DFT results

Calculations on HfZr3O8 (space group I-42m) with r²SCAN yield a highest Gamma-point phonon wavenumber of the calculated cell of 708.5 1/cm and a formation energy referenced to the P42/nmc phases of ZrO2 and HfO2 of 0.367 meV atom⁻¹.

With GGA-PBE, we obtain for Ge2 O8 Ti1 Zr1 (space group P2, monoclinic) a highest Gamma-point phonon wavenumber of the calculated cell of 795.7 1/cm.

Calculations on Hg4 S1 Se1 Te2 (space group Pm, monoclinic) with GGA-PBEsol yield a highest Gamma-point phonon wavenumber of the calculated cell of 236.6 1/cm and a formation energy referenced to the Pmm2 phases of Hg4SeTe3 and Hg4SeS3 of 8.838 meV atom⁻¹.

With DFT-LDA, we obtain for Cd1 Mg1 S3 Se1 Zn2 (space group Cm, monoclinic) (remark: doubtful) a highest Gamma-point phonon wavenumber of the calculated cell of 353.6 1/cm.

Calculations on Sc2Nb2Al3GaSb4 (space group Cm) with MACE-MPA-0 (machine-learned potential) yield a highest Gamma-point phonon wavenumber of the calculated cell of 284.4 1/cm and a formation energy referenced to the Amm2 phases of ScNbGa2Sb2 and ScNbAl2Sb2 of 5.813 meV atom⁻¹.

With GFN1-xTB (tight binding), we obtain for Al1 Ga4 P4 Sb1 (space group Cm, monoclinic) a highest Gamma-point phonon wavenumber of the calculated cell of 374.4 1/cm and a formation energy referenced to the Imm2 phases of Ga5P4Sb and Al5P4Sb of -21.36 meV atom⁻¹.

Calculations on rhombohedral LaGaO3 (space group R-3c) with SevenNet-l3i5 (machine-learned potential) yield a highest Gamma-point phonon wavenumber of the calculated cell of 653.1 1/cm.

With CHGNet 0.3.0 (machine-learned potential), we obtain for Al1 Ga2 In1 P4 (space group I-42m, tetragonal) a highest Gamma-point phonon wavenumber of the calculated cell of 264.2 1/cm and a formation energy referenced to the P-4m2 phases of InGaP2 and AlGaP2 of -5.560 meV atom⁻¹.

With PET-OMAD-S (machine-learned potential), we obtain for zinc-blende ZnSe (space group F-43m) a highest Gamma-point phonon wavenumber of the calculated cell of 211.7 1/cm.

With SevenNet-l3i5 (machine-learned potential), we obtain for Ag2 Ir1 Mn9 N3 (space group P-3m1, trigonal) a highest Gamma-point phonon wavenumber of the calculated cell of 643.2 1/cm and a formation energy referenced to the Pm-3m phases of Mn3IrN and Mn3AgN of -2.208 meV atom⁻¹.

With DFT-LDA, we obtain for germanium(II) sulfide (GeS) (space group R3m, rhombohedral) a highest Gamma-point phonon wavenumber of the calculated cell of 186.6 1/cm.

Calculations on rock salt lithium chloride (space group Fm-3m, cubic) with rev-vdW-DF2 yield a highest Gamma-point phonon wavenumber of the calculated cell of 264.7 1/cm.

Calculations on Br1 Cl2 Na3 (space group C2/m, monoclinic) with GGA-PBEsol yield a highest Gamma-point phonon wavenumber of the calculated cell of 215.4 1/cm.

Calculations on Ba1 O1 Pb1 Sr2 (space group P4/mmm, tetragonal) with GGA-PBEsol yield a highest Gamma-point phonon wavenumber of the calculated cell of 254.6 1/cm and a formation energy referenced to the Pm-3m phases of Ba3PbO and Sr3PbO of 23.16 meV atom⁻¹.

With GGA-PBE, we obtain for CO2 (space group P6222) a highest Gamma-point phonon wavenumber of the calculated cell of 1204 1/cm.

Calculations on AlN (space group P-6m2) with vdW-DF yield a highest Gamma-point phonon wavenumber of the calculated cell of 877.7 1/cm.